We ran r²SCAN on Ba2Pd3AuIn4 (No. 115) and found that its ε2^inter(0.5 eV) is 70, its ε2^inter(0.75 eV) is 40, its ε2^inter(1 eV) is 33, its ε2^inter(1.25 eV) is 32, its ε2^inter(1.5 eV) is 23 and its ε2^inter(2 eV) is 13.
When Ca5Mg2Al (No. 55) is calculated with r²SCAN, the dNN(Ca–Al) is 3.17 Å and the dNN(Ca–Mg) is 3.42 Å.